Task: estimate the r2SCAN+D3(BJ)-ATM result for AlIn2GaS2Se4 (space group P1).
Answer: computed band gap 1.7 eV

Q: What does GW (G₀W₀@r2SCAN) give for AlB2P2As (space group I-4m2) (+2% biaxial strain in the (001) plane)?
A: The computed band gap is 1.5 eV.

Task: estimate the r2SCAN+rVV10 result for IrSF (space group R3m).
Answer: computed band gap 1.5 eV

Task: estimate the PBE0 result for Cd4SSeTe2 (space group P-42m) (+6.75% shear strain between [001] and [100]).
Answer: computed band gap 1.7 eV